Computed values

Task: estimate the r2SCAN+rVV10 result for a free-standing TiO2(110) thin film (rutile, P42/mnm, 6 cation layers) (2×1 supercell, non-passivated, 1 Be_Ti and 1 V_O in each 38 Å² cell, dopants placed in the outermost cation layer) (remark: not checked against measurements).
Answer: mean bond-vector displacement upon doping in cation plane 1 from the face nearest the dopants 0.75 angstrom, mean bond-vector displacement upon doping in cation plane 2 from the face nearest the dopants 0.11 angstrom, mean bond-vector displacement upon doping in cation plane 3 from the face nearest the dopants 0.04 angstrom, mean bond-vector displacement upon doping in cation plane 4 from the face nearest the dopants 0.02 angstrom, mean bond-vector displacement upon doping in cation plane 5 from the face nearest the dopants 0.01 angstrom and mean bond-vector displacement upon doping in cation plane 6 from the face nearest the dopants 0.01 angstrom

Task: estimate the r2SCAN+rVV10 result for an unsupported 6-cation-layer HfO2 (101) slab cleaved from the tetragonal P42/nmc phase (Miller indices referred to the 3.6 × 3.6 × 5.2 Å cell, unpassivated, 1 Ce_Hf per 45 Å² surface cell, dopants in the outermost cation layer) (remark: not checked against measurements; the doped film is only metastable).
Answer: mean bond-vector displacement upon doping in cation plane 1 from the face nearest the dopants 0.18 angstrom, mean bond-vector displacement upon doping in cation plane 2 from the face nearest the dopants 0.03 angstrom, mean bond-vector displacement upon doping in cation plane 3 from the face nearest the dopants 0.01 angstrom, mean bond-vector displacement upon doping in cation plane 4 from the face nearest the dopants 0.00 angstrom, mean bond-vector displacement upon doping in cation plane 5 from the face nearest the dopants 0.00 angstrom and mean bond-vector displacement upon doping in cation plane 6 from the face nearest the dopants 0.00 angstrom

Q: What does r2SCAN+rVV10 give for an unsupported 6-cation-layer HfO2 (101) slab cleaved from the tetragonal P42/nmc phase (indices based on a 3.6 × 3.6 × 5.2 Å unit cell, no adsorbates, 1 Mg_Hf + 1 V_O per 45 Å² cell, dopants at the slab center) (remark: not checked against measurements; includes the doped film's leaving its phase)?
A: The mean Δ bond vector, doped vs undoped, cation layer 1 from the surface, symmetrized over both faces is 0.53 angstrom, the mean Δ bond vector, doped vs undoped, cation layer 2 from the surface, symmetrized over both faces is 0.55 angstrom and the mean Δ bond vector, doped vs undoped, cation layer 3 from the surface, symmetrized over both faces is 0.56 angstrom.

Task: estimate the r2SCAN+rVV10 result for a vacuum-separated Hf0.5Zr0.5O2 (-111) slab containing 6 cation layers and constructed from the monoclinic structure (space group P21/c) (Hf and Zr in alternate planes, with 2 H2O taken up on each face, doped with 2 La for Hf and 1 O vacancy per 44 Å² cell, dopants in the second cation layer at the face with the higher vacuum level before doping) (remark: not checked against measurements; sensitive to the arrangement of H).
Answer: mean bond-vector displacement upon doping in cation plane 1, counted from the undoped film's higher-vacuum-level face 0.52 angstrom, mean bond-vector displacement upon doping in cation plane 2, counted from the undoped film's higher-vacuum-level face 0.55 angstrom, mean bond-vector displacement upon doping in cation plane 3, counted from the undoped film's higher-vacuum-level face 0.17 angstrom, mean bond-vector displacement upon doping in cation plane 4, counted from the undoped film's higher-vacuum-level face 0.08 angstrom, mean bond-vector displacement upon doping in cation plane 5, counted from the undoped film's higher-vacuum-level face 0.04 angstrom and mean bond-vector displacement upon doping in cation plane 6, counted from the undoped film's higher-vacuum-level face 0.03 angstrom

Q: What does r2SCAN+rVV10 give for a free-standing (0001) film of 6 cation layers cut from hexagonal (P-3m1) La2O3 (indexed on a 3.9 × 3.9 × 6.1 Å cell, 2×2 cell, bare, doped with 2 N for O and 1 O vacancy per 53 Å² cell, dopants in the second cation layer) (remark: not checked against measurements)?
A: The mean bond-vector displacement upon doping in cation plane 1 from the face nearest the dopants is 0.71 angstrom, the mean bond-vector displacement upon doping in cation plane 2 from the face nearest the dopants is 0.61 angstrom, the mean bond-vector displacement upon doping in cation plane 3 from the face nearest the dopants is 0.14 angstrom, the mean bond-vector displacement upon doping in cation plane 4 from the face nearest the dopants is 0.05 angstrom, the mean bond-vector displacement upon doping in cation plane 5 from the face nearest the dopants is 0.03 angstrom and the mean bond-vector displacement upon doping in cation plane 6 from the face nearest the dopants is 0.03 angstrom.

Task: estimate the r2SCAN+rVV10 result for a free-standing (001) film of 6 cation layers cut from monoclinic (P21/c) HfO2 (2×1 cell, bare, doped with 1 Be for Hf and 1 O vacancy per 53 Å² cell, dopants in the middle layers) (remark: not checked against measurements; the doped film is only metastable).
Answer: mean Δ bond vector, doped vs undoped, cation layer 1 from the surface, symmetrized over both faces 0.09 angstrom, mean Δ bond vector, doped vs undoped, cation layer 2 from the surface, symmetrized over both faces 0.20 angstrom and mean Δ bond vector, doped vs undoped, cation layer 3 from the surface, symmetrized over both faces 0.29 angstrom

Q: What does r2SCAN+rVV10 give for a vacuum-separated ZrO2 (001) slab containing 6 cation layers and constructed from the monoclinic structure (space group P21/c) (1 Ce (on Zr) per 54 Å² 2×1 cell, clean faces, dopants in the first cation layer) (remark: not checked against measurements)?
A: The mean bond-vector displacement upon doping in cation plane 1 from the face nearest the dopants is 0.13 angstrom, the mean bond-vector displacement upon doping in cation plane 2 from the face nearest the dopants is 0.06 angstrom, the mean bond-vector displacement upon doping in cation plane 3 from the face nearest the dopants is 0.02 angstrom, the mean bond-vector displacement upon doping in cation plane 4 from the face nearest the dopants is 0.01 angstrom, the mean bond-vector displacement upon doping in cation plane 5 from the face nearest the dopants is 0.00 angstrom and the mean bond-vector displacement upon doping in cation plane 6 from the face nearest the dopants is 0.00 angstrom.

Q: What does r2SCAN+rVV10 give for a free-standing (001) film of 6 cation layers cut from polar orthorhombic (Pca21) ZrO2 (polar axis c, 1×2 cell, with 2 × (OH⁻ added on the positive face and H⁺ added on the negative face), doped with 1 Ta for Zr and 1 N for O per 53 Å² cell, dopants in the middle layers) (remark: not checked against measurements)?
A: The average change in bond vectors upon doping, cation layer 1 counted from the polarization-positive face is 0.01 angstrom, the average change in bond vectors upon doping, cation layer 2 counted from the polarization-positive face is 0.01 angstrom, the average change in bond vectors upon doping, cation layer 3 counted from the polarization-positive face is 0.04 angstrom, the average change in bond vectors upon doping, cation layer 4 counted from the polarization-positive face is 0.07 angstrom, the average change in bond vectors upon doping, cation layer 5 counted from the polarization-positive face is 0.07 angstrom and the average change in bond vectors upon doping, cation layer 6 counted from the polarization-positive face is 0.04 angstrom.

Q: What does r2SCAN+rVV10 give for a free-standing HfO2 slab (parent phase: polar orthorhombic Pca21, orientation: (111), cation layers: 6) (polar axis c, with 1 × (OH⁻ added on the positive face and H⁺ added on the negative face), doped with 1 Ti for Hf per 45 Å² cell, dopants in the outermost cation layer at the polarization's negative face) (remark: not checked against measurements)?
A: The average change in bond vectors upon doping, cation layer 1 counted from the polarization-positive face is 0.00 angstrom, the average change in bond vectors upon doping, cation layer 2 counted from the polarization-positive face is 0.00 angstrom, the average change in bond vectors upon doping, cation layer 3 counted from the polarization-positive face is 0.00 angstrom, the average change in bond vectors upon doping, cation layer 4 counted from the polarization-positive face is 0.01 angstrom, the average change in bond vectors upon doping, cation layer 5 counted from the polarization-positive face is 0.02 angstrom and the average change in bond vectors upon doping, cation layer 6 counted from the polarization-positive face is 0.10 angstrom.

Task: estimate the r2SCAN+rVV10 result for a free-standing HfO2 slab (parent phase: polar orthorhombic Pca21, orientation: (010), cation layers: 6) (polar axis c, 2×1 cell, bare, doped with 2 N for O and 1 O vacancy per 53 Å² cell, dopants in the middle layers) (remark: not checked against measurements; the doped film is only metastable).
Answer: mean bond-vector displacement upon doping in cation plane 1, counted from the undoped film's higher-vacuum-level face 0.34 angstrom, mean bond-vector displacement upon doping in cation plane 2, counted from the undoped film's higher-vacuum-level face 0.82 angstrom, mean bond-vector displacement upon doping in cation plane 3, counted from the undoped film's higher-vacuum-level face 0.44 angstrom, mean bond-vector displacement upon doping in cation plane 4, counted from the undoped film's higher-vacuum-level face 0.11 angstrom, mean bond-vector displacement upon doping in cation plane 5, counted from the undoped film's higher-vacuum-level face 0.04 angstrom and mean bond-vector displacement upon doping in cation plane 6, counted from the undoped film's higher-vacuum-level face 0.02 angstrom

Task: estimate the r2SCAN+rVV10 result for a vacuum-separated HfO2 (001) slab containing 6 cation layers and constructed from the monoclinic structure (space group P21/c) (2×1 cell, bare, 1 Y_Hf + 1 H_i per 53 Å² cell, dopants in the middle layers) (remark: not checked against measurements).
Answer: mean Δ bond vector, doped vs undoped, cation layer 1 from the surface, symmetrized over both faces 0.02 angstrom, mean Δ bond vector, doped vs undoped, cation layer 2 from the surface, symmetrized over both faces 0.04 angstrom and mean Δ bond vector, doped vs undoped, cation layer 3 from the surface, symmetrized over both faces 0.08 angstrom

Task: estimate the r2SCAN+rVV10 result for a free-standing HfO2 slab (parent phase: polar orthorhombic Pca21, orientation: (001), cation layers: 6) (polar axis: c, cell: 1x2 (52 Å²), adsorbates per cell: 2 each of OH⁻ (positive face) and H⁺ (negative face), dopants per cell: 2 Sm on Hf sites (middle layers), O vacancies per cell: 1) (remark: not checked against measurements; the doped film is only metastable).
Answer: average change in bond vectors upon doping, cation layer 1 counted from the polarization-positive face 0.03 angstrom, average change in bond vectors upon doping, cation layer 2 counted from the polarization-positive face 0.05 angstrom, average change in bond vectors upon doping, cation layer 3 counted from the polarization-positive face 0.18 angstrom, average change in bond vectors upon doping, cation layer 4 counted from the polarization-positive face 0.39 angstrom, average change in bond vectors upon doping, cation layer 5 counted from the polarization-positive face 0.52 angstrom and average change in bond vectors upon doping, cation layer 6 counted from the polarization-positive face 0.49 angstrom